DFT results

| Formula | Space group | System | Functional | Remark | Substitution energy E_sub [eV] |
|---|---|---|---|---|---|
| Bi₂K₃Na₃ | P3m1 | Rb-for-K substitution (next to 4 Bi, 1 K and 6 Na), substituted fraction x = 1/12 | HSE06 | - | 0.2 |
| C₅Ti₈ | R3̄m | Zn-for-Ti substitution (3-fold site), substituted fraction x = 1/16 | r2SCAN | - | 2.0 |
| Ga₂In₃N₈Sc₃ | C2/m | C-for-N substitution (site 5 of 5), substituted fraction x = 1/24 | PET-OMat-S (machine-learned potential) | - | 2.8 |
| zinc-blende BeSe | F-43m | Te substituting for Be, 1 in 27 | PBEsol | doubtful | 4.9 |
| MgZnSn2As4 | I-4 | Pb substituting for Sn (site 1 of 2), 1 in 10 | vdW-DF-cx | doubtful: it includes the strain energy of another functional's geometry | 0.7 |
| La5Pb3C | P63/mcm | N substituting for C, 1 in 4 | PBEsol | - | -2.8 |
| AuSbTe₂ | Cmmm | Bi-for-Te substitution, substituted fraction x = 1/16 | optB88-vdW | doubtful: it includes the strain energy of another functional's geometry | 0.0 |
| hexagonal Ni₃Sn | - | Fe-for-Sn substitution, substituted fraction x = 1/6 | r2SCAN | - | 0.7 |